Calculated properties

| crystal | system | method | remark | energy relative to 2 perovskite BaTiO3 + 1 rock-salt BaO [meV per formula unit] |
|---|---|---|---|---|
| Ruddlesden-Popper Ba3Ti2O7 | stress-free | HSE06 on r2SCAN+rVV10 geometries | not checked against measurements | -403.3 |